MoPt (Pmma)
functional: GGA-PBEsol
mean magnitude of the group velocity on the Fermi surface: 3.758 10⁵ m/s
isotropically averaged Drude plasma energy: 5.120 eV
ρ0λ averaged over transport directions: 9.052 10⁻¹⁶ Ω m²

tetragonal YAl2 (No. 139)
functional: optB88-vdW
remark: doubtful
mean magnitude of the group velocity on the Fermi surface: 4.945 10⁵ m/s

cubic PtIrScMg (No. 216)
functional: mBEEF
mean magnitude of the group velocity on the Fermi surface: 4.713 10⁵ m/s

cubic TiWTa2 (No. 225)
functional: HSE
remark: doubtful
mean magnitude of the group velocity on the Fermi surface: 5.377 10⁵ m/s

tetragonal AlAgZr2 (No. 123), +1.5% uniaxial strain along [110]
functional: r2SCAN+SOC
mean magnitude of the group velocity on the Fermi surface: 3.596 10⁵ m/s
E_strain: 1.400 meV/atom
uniaxial stress (tension positive): 1.570 GPa

orthorhombic Cu3Rh (No. 25)
functional: WC
remark: doubtful
mean magnitude of the group velocity on the Fermi surface: 3.577 10⁵ m/s

hexagonal AgZnSr (No. 187), on the lattice of SrAuAg
functional: WC
remark: doubtful
mean magnitude of the group velocity on the Fermi surface: 5.754 10⁵ m/s

BaCaAu2 (P4/mmm)
functional: AM05
remark: doubtful
mean magnitude of the group velocity on the Fermi surface: 4.822 10⁵ m/s